First-principles data

a regular In-O bond near the interface of amorphous SiO2 on amorphous InGaZnO4, 1.8 Å into the amorphous InGaZnO4 from interface 1, total charge 0, reaction: In-O + H2 → In-H + H-O | r2SCAN+rVV10 + transition-state theory with a kT/h prefactor (remark: one path at one site in one model; not checked against measurements) | base-10 logarithm of the zero-point-corrected forward rate in s⁻¹ at 125 °C: 10.4 | base-10 logarithm of the zero-point-corrected forward rate in s⁻¹ at 400 °C: 11.7
near-interface oxygen vacancy in a-HfO2/a-In3GaZn2O8, 1.4 Å into the amorphous HfO2 from interface 2, total charge 0, reaction: the O vacancy + H2 → 2 H on its cations | HISS + transition-state theory with a kT/h prefactor (remark: one path at one site in one model; not checked against measurements) | base-10 logarithm of the zero-point-corrected forward rate in s⁻¹ at 125 °C: 10.4 | base-10 logarithm of the zero-point-corrected forward rate in s⁻¹ at 400 °C: 11.6 | log10 of the ZPE-corrected reverse rate constant in s⁻¹ at 125 °C: -5.8 | log10 of the ZPE-corrected reverse rate constant in s⁻¹ at 400 °C: 2.1
a regular C-C bond near the interface of SiO2 on the polar faces of 4H-SiC (model 4), 1.1 Å into the 4H-SiC from interface 1, the Si face, (0001), of 4H-SiC against SiO2, total charge 0, reaction: C-C + HCl → C-Cl + H-C | r2SCAN+rVV10 + transition-state theory with a kT/h prefactor (remark: one path at one site in one model; not checked against measurements) | base-10 logarithm of the zero-point-corrected forward rate in s⁻¹ at 125 °C: -44.1 | base-10 logarithm of the zero-point-corrected forward rate in s⁻¹ at 400 °C: -20.6
O vacancy near the interface of amorphous Al2O3 on bixbyite In2O3(001), 0.1 Å into the bixbyite In2O3 from interface 2, total charge 0, reaction: the O vacancy + H2 → 2 H on its cations | HISS + transition-state theory with a kT/h prefactor (remark: one path at one site in one model; may include a change elsewhere in the stack; more than one step, with one saddle converged; not checked against measurements) | base-10 logarithm of the zero-point-corrected forward rate in s⁻¹ at 125 °C: -2.8 | base-10 logarithm of the zero-point-corrected forward rate in s⁻¹ at 400 °C: 3.8 | log10 of the ZPE-corrected reverse rate constant in s⁻¹ at 125 °C: -11.1 | log10 of the ZPE-corrected reverse rate constant in s⁻¹ at 400 °C: -1.0
AsGaIn≡As• centre near the interface of Al2O3 on As-terminated In0.5Ga0.5As(001), 1.4 Å into the In0.5Ga0.5As from interface 2, the lower As-terminated (001) face of In0.5Ga0.5As against Al2O3, total charge 0, reaction: As• + NH3 → As-NH2 + H | HSE06 + transition-state theory with a kT/h prefactor (remark: one path at one site in one model; the bonds that change differ from those named; the released atom ends up bonded, not free; not checked against measurements) | base-10 logarithm of the zero-point-corrected forward rate in s⁻¹ at 125 °C: 2.8 | base-10 logarithm of the zero-point-corrected forward rate in s⁻¹ at 400 °C: 7.2
a regular O atom near the interface of amorphous HfO2 on amorphous InGa3Zn2O8, 2.0 Å into the amorphous HfO2 from interface 2, total charge +1, reaction: O-H → H on another O, sought towards the channel's middle | HISS + transition-state theory with a kT/h prefactor (remark: one path at one site in one model; not checked against measurements) | base-10 logarithm of the zero-point-corrected forward rate in s⁻¹ at 125 °C: 0.5 | base-10 logarithm of the zero-point-corrected forward rate in s⁻¹ at 400 °C: 5.8 | log10 of the ZPE-corrected reverse rate constant in s⁻¹ at 125 °C: 7.0 | log10 of the ZPE-corrected reverse rate constant in s⁻¹ at 400 °C: 9.7
a Si dangling bond (backed by two Si and one O) near the interface of SiO2 on Si(001), 1.2 Å into the Si from interface 1, total charge 0, reaction: Si• + H2 → Si-H + H | RPBE + transition-state theory with a kT/h prefactor (remark: one path at one site in one model; the released atom ends up bonded, not free; the same calculation in HSE06 missed its lab check) | base-10 logarithm of the zero-point-corrected forward rate in s⁻¹ at 125 °C: 3.3 | base-10 logarithm of the zero-point-corrected forward rate in s⁻¹ at 400 °C: 7.4 | log10 of the ZPE-corrected reverse rate constant in s⁻¹ at 125 °C: 1.0 | log10 of the ZPE-corrected reverse rate constant in s⁻¹ at 400 °C: 6.1
undercoordinated As with one dangling bond, two bonds to Ga and one to Al near the interface of Al2O3-capped, As-terminated GaAs(001), 1.0 Å into the GaAs from interface 2, the lower As-terminated (001) face of GaAs against Al2O3, total charge 0, reaction: As• + H2 → As-H + H | RPBE + transition-state theory with a kT/h prefactor (remark: one path at one site in one model; the released atom ends up bonded, not free; not checked against measurements) | base-10 logarithm of the zero-point-corrected forward rate in s⁻¹ at 125 °C: 8.8 | base-10 logarithm of the zero-point-corrected forward rate in s⁻¹ at 400 °C: 10.7
host In-O bond close to the interface of an amorphous HfO2 film on amorphous InGaZn4O7, 0.7 Å into the amorphous InGaZn4O7 from interface 2, total charge 0, reaction: In-O + H2 → In-H + H-O | HSE06 + transition-state theory with a kT/h prefactor (remark: one path at one site in one model; not checked against measurements) | base-10 logarithm of the zero-point-corrected forward rate in s⁻¹ at 125 °C: -5.0 | base-10 logarithm of the zero-point-corrected forward rate in s⁻¹ at 400 °C: 2.6 | log10 of the ZPE-corrected reverse rate constant in s⁻¹ at 125 °C: -3.6 | log10 of the ZPE-corrected reverse rate constant in s⁻¹ at 400 °C: 3.4
Ga dangling bond back-bonded to three N atoms near the Al2O3/Al0.25Ga0.75N(0001) interface, 0.9 Å into the Al0.25Ga0.75N from interface 1, the Ga face, (0001), of Al0.25Ga0.75N against Al2O3, total charge 0, reaction: Ga-H + H2O → Ga-OH + H2 | RPBE + transition-state theory with a kT/h prefactor (remark: one path at one site in one model; not checked against measurements) | base-10 logarithm of the zero-point-corrected forward rate in s⁻¹ at 125 °C: 3.4 | base-10 logarithm of the zero-point-corrected forward rate in s⁻¹ at 400 °C: 7.5
SiO2 on strained Si0.75Ge0.25(110), lattice-matched in-plane to Si, Si dangling bond (backed by three Si, a centre of the Pb family) near the interface, 0.7 Å into the Si0.75Ge0.25 from interface 2, total charge 0, reaction: Si• + H2 → Si-H + H | r2SCAN + transition-state theory with a kT/h prefactor (remark: one path at one site in one model; the released atom ends up bonded, not free; the same calculation in HSE06 missed its lab check) | base-10 logarithm of the zero-point-corrected forward rate in s⁻¹ at 125 °C: 2.0 | base-10 logarithm of the zero-point-corrected forward rate in s⁻¹ at 400 °C: 6.7 | log10 of the ZPE-corrected reverse rate constant in s⁻¹ at 125 °C: 6.7 | log10 of the ZPE-corrected reverse rate constant in s⁻¹ at 400 °C: 9.5
silicon dangling bond back-bonded to one silicon and two germanium atoms near the interface of HfO2/SiO2 on Si0.75Ge0.25(001) biaxially strained to match silicon, 0.6 Å into the Si0.75Ge0.25 from interface 4, the lower (001) face of Si0.75Ge0.25 against SiO2, total charge 0, reaction: Si• + HCl → Si-Cl + H | LC-ωPBE + transition-state theory with a kT/h prefactor (remark: one path at one site in one model; a route with other bond changes is lower; the released atom ends up bonded, not free; not checked against measurements) | base-10 logarithm of the zero-point-corrected forward rate in s⁻¹ at 125 °C: 2.0 | base-10 logarithm of the zero-point-corrected forward rate in s⁻¹ at 400 °C: 6.7 | log10 of the ZPE-corrected reverse rate constant in s⁻¹ at 125 °C: -1.5 | log10 of the ZPE-corrected reverse rate constant in s⁻¹ at 400 °C: 4.6